Calculated properties

According to LAK on r2SCAN geometries, AlN (P63mc) with Te on 2.78% of the N sites (1.3×10²¹ cm⁻³) (periodic array of neutral dopants, at the undoped r2SCAN lattice, site symmetry m, no spin-orbit coupling) (remark: not checked against measurements; the valence band edge is ill-defined) has a theoretical mean energy of the majority-spin Te p level in the gap (above the valence band edge) of 0.60 eV, a theoretical bottom of the majority-spin Te p level in the gap (above the valence band edge) of 0.35 eV, a theoretical top of the majority-spin Te p level in the gap (above the valence band edge) of 1.05 eV, a filling of the majority-spin Te p level in the gap of 100 % and a share on Te of the majority-spin Te p level in the gap of 40 %.